Simulation summary

Calculations on an interstitial I atom (I_{i}) in SiTi (Pnma) (most stable configuration, I on the site of a displaced Si atom, 7 Ti and 4 Si neighboring I, host Si left off lattice positions) with r2SCAN yield a Bader charge of I of -0.98 e and a Bader volume of I of 23.8 Å³.
With r2SCAN, we obtain for I_{i} diffusion in Al3Ni2 (P-3m1) (at the rate-limiting saddle point for three-dimensional migration, I adjacent to 6 Ni and 8 Al, while at equilibrium I replaces one Al and pushes it off its site) a Bader charge of I of -1.07 e and a Bader volume of I of 23.7 Å³.
With r2SCAN on r2SCAN+rVV10 geometries, we obtain for an I atom (bonded to In; accepting an H bond from O; one of 3 alike) of intact adsorbed InI3 on SiO2(101) (α-cristobalite, single SiOH: 4.9 nm⁻²) (surface coverage 0.61 nm⁻²) a Bader charge of I (ground state) of -0.43 e, a Bader charge of I (with the core hole, counting its charge) of 0.19 e, an adsorbate's gain of Bader electrons with the core hole (which overstates the charge transfer) of 0.09 and a range of the initial-state I 3d5/2 shifts over the like atoms (highest less lowest) of 0.23 eV.
With r2SCAN on r2SCAN+rVV10 geometries, we obtain for an I atom (bonded to In of the surface) of reacted SiH2I2 (split into H2ISi (on As) and I (on In)) on clean In0.5Ga0.5As(110) slab (surface coverage 0.69 nm⁻²) (remark: the alloy is an ordered stand-in; other products may be lower) a Bader charge of I (ground state) of -0.49 e, a Bader charge of I (with the core hole, counting its charge) of 0.12 e and an adsorbate's gain of Bader electrons with the core hole (which overstates the charge transfer) of 0.34.
Calculations on an I atom (bonded to Si, and to Ti of the surface; one of 2 alike) of intact adsorbed SiH2I2 on clean anatase-TiO2(101) slab (surface coverage 0.86 nm⁻²) with r2SCAN on r2SCAN+rVV10 geometries (remark: at best metastable, as a reacted form is lower) yield a Bader charge of I (ground state) of -0.51 e, a Bader charge of I (with the core hole, counting its charge) of 0.12 e and an adsorbate's gain of Bader electrons with the core hole (which overstates the charge transfer) of 0.12.